Computed values

When a Si dangling bond (backed by two Si and one Ge, a centre of the Pb family) near the interface of SiO2 on Si0.75Ge0.25(001) pseudomorphic to Si (0.9 Å into the Si0.75Ge0.25 from interface 1, total charge 0, reaction: Si-H → bare Si + H in a nearby bond) is calculated with HISS + transition-state theory with a kT/h prefactor (remark: one path at one site in one model; more than one step, with one saddle converged; the products have a lower arrangement; the same calculation in HSE06 missed its lab check), the log10 of the zero-point-corrected reverse rate per second (at 125 °C) is 5.3 and the log10 of the zero-point-corrected reverse rate per second (at 400 °C) is 8.6. We ran HISS + transition-state theory with a kT/h prefactor on a threefold-coordinated Si atom with one dangling bond and three Si neighbours, near the interface between HfO2 and Si(001) (0.7 Å into the Si from interface 2, the lower (001) face of Si against HfO2, total charge 0, reaction: Si• + HCl → Si-Cl + H) (remark: one path at one site in one model; the bonds that change differ from those named; the released atom ends up bonded, not free; an end point may not be fully relaxed; the products have a lower arrangement; not checked against measurements) and found that its log10 of the zero-point-corrected reverse rate per second (at 125 °C) is -1.6 and its log10 of the zero-point-corrected reverse rate per second (at 400 °C) is 4.6. When a Si DB backed by three C atoms near the interface of SiO2 with the polar faces of 4H-SiC, interface model 3 (0.6 Å into the 4H-SiC from interface 1, the Si face, (0001), of 4H-SiC against SiO2, total charge +1, reaction: Si-H → bare Si + H in a nearby bond) is calculated with r2SCAN + transition-state theory with a kT/h prefactor (remark: one path at one site in one model; the bonds that change differ from those named; the same calculation in HSE06 missed its lab check), the log10 of the zero-point-corrected reverse rate per second (at 125 °C) is 2.4 and the log10 of the zero-point-corrected reverse rate per second (at 400 °C) is 6.9. When the •Si≡N3 defect near the interface of Si3N4 on polar-face Al0.25Ga0.75N (5.1 Å into the amorphous Si3N4 from interface 2, the N face, (000-1), of Al0.25Ga0.75N against Si3N4, total charge +1, reaction: Si-H + H on an anion → bare Si + H2) is calculated with r2SCAN + transition-state theory with a kT/h prefactor (remark: one path at one site in one model; the H2 is bound to the site; not checked against measurements), the log10 of the zero-point-corrected reverse rate per second (at 125 °C) is 5.2 and the log10 of the zero-point-corrected reverse rate per second (at 400 °C) is 8.6. When a C dangling bond back-bonded to three Si atoms near the Al2O3/4H-SiC(0001) interface (1.0 Å into the 4H-SiC from interface 2, the C face, (000-1), of 4H-SiC against Al2O3, total charge +1, reaction: C-H → bare C + H in a nearby bond) is calculated with HISS + transition-state theory with a kT/h prefactor (remark: one path at one site in one model; the products have a lower arrangement; the same calculation in HSE06 missed its lab check), the log10 of the zero-point-corrected reverse rate per second (at 125 °C) is -13.1 and the log10 of the zero-point-corrected reverse rate per second (at 400 °C) is -2.3. When a Ga DB backed by three N atoms near the Al0.25Ga0.75N(0001)/Al2O3 interface (0.9 Å into the Al0.25Ga0.75N from interface 1, the Ga face, (0001), of Al0.25Ga0.75N against Al2O3, total charge +1, reaction: Ga-H + H on an anion → bare Ga + H2) is calculated with r2SCAN + transition-state theory with a kT/h prefactor (remark: one path at one site in one model; not checked against measurements), the log10 of the zero-point-corrected reverse rate per second (at 125 °C) is 10.6 and the log10 of the zero-point-corrected reverse rate per second (at 400 °C) is 11.7. We ran HISS + transition-state theory with a kT/h prefactor on the Si dangling bond with one Ge, one O and one Si neighbour near the interface of HfO2/SiO2 on (001)-oriented Si0.75Ge0.25 strained to Si (0.6 Å into the Si0.75Ge0.25 from interface 1, the upper (001) face of Si0.75Ge0.25 against SiO2, total charge +1, reaction: Si-H + H on an anion → bare Si + H2) (remark: one path at one site in one model; the same calculation in HSE06 missed its lab check) and found that its log10 of the zero-point-corrected reverse rate per second (at 125 °C) is 9.1 and its log10 of the zero-point-corrected reverse rate per second (at 400 °C) is 10.9. When a dangling bond on an As atom bonded to two Ga and one Al, close to the interface of As-terminated GaAs(001) with Al2O3 (1.0 Å into the GaAs from interface 2, the lower As-terminated (001) face of GaAs against Al2O3, total charge 0, reaction: As-H → bare As + H in a nearby bond) is calculated with r2SCAN + transition-state theory with a kT/h prefactor (remark: one path at one site in one model; the bonds that change differ from those named; the products have a lower arrangement; not checked against measurements), the log10 of the zero-point-corrected reverse rate per second (at 125 °C) is 7.9 and the log10 of the zero-point-corrected reverse rate per second (at 400 °C) is 10.2.